Computed values

MACE-MPA-0 (machine-learned potential) predicts that intermetallic Ca3Ce3CdPb (R-3m, #166) has a lowest q = 0 optical phonon frequency ν_opt (minus sign if imaginary) of -44.23 1/cm.

GFN1-xTB (tight binding) predicts that In4AsN3 (P-43m, #215) (under uniaxial strain of +2.25% in the [111] direction) has a lowest q = 0 optical phonon frequency ν_opt (minus sign if imaginary) of 47.61 1/cm.

PBEsol+D3(BJ) gives InGaAs2 (P3m1) a lowest q = 0 optical phonon frequency ν_opt (minus sign if imaginary) of 39.28 1/cm.

PET-OMat-S (machine-learned potential) predicts that intermetallic Fe2PtNi5 (Pmmm, #47) has a lowest q = 0 optical phonon frequency ν_opt (minus sign if imaginary) of 116.5 1/cm.

MACE-MPA-0 (machine-learned potential) predicts that KLiH2Se2 (P-4m2, #115) has a lowest q = 0 optical phonon frequency ν_opt (minus sign if imaginary) of -135.6 1/cm.

GFN1-xTB (tight binding) predicts that FeSi-type CoSi (+1.5% (111) biaxial strain) has a lowest q = 0 optical phonon frequency ν_opt (minus sign if imaginary) of 158.1 1/cm.

r2SCAN meta-GGA predicts that B2 CuZr (+3% (111) biaxial strain) has a lowest q = 0 optical phonon frequency ν_opt (minus sign if imaginary) of 131.7 1/cm.

PET-OMat-S (machine-learned potential) gives 2H-CuGaO2 (P63/mmc) a lowest q = 0 optical phonon frequency ν_opt (minus sign if imaginary) of 47.19 1/cm.

DFT (PBEsol) predicts that AlGa2SbAs2 (P3m1, #156) has a lowest q = 0 optical phonon frequency ν_opt (minus sign if imaginary) of 43.86 1/cm.

DFT (PBEsol) gives the gallium aluminum phosphide Ga3AlP4 (Amm2, #38) (+1.5% biaxial strain in (001), no Poisson relaxation) a lowest q = 0 optical phonon frequency ν_opt (minus sign if imaginary) of 76.78 1/cm, a ⟨ε∞⟩ of 10.25 and a n∞ (orientational average) of 3.202.

DFT (PBEsol) gives the magnesium indium gallium oxide MgInGaO4 (R3m, #160) a lowest q = 0 optical phonon frequency ν_opt (minus sign if imaginary) of 98.83 1/cm.

MACE-MPA-0 (machine-learned potential) gives the scandium aluminum nitride ScAlN2 (P4/mmm, #123) (fixed ScGaN2 cell) a lowest q = 0 optical phonon frequency ν_opt (minus sign if imaginary) of -105.4 1/cm.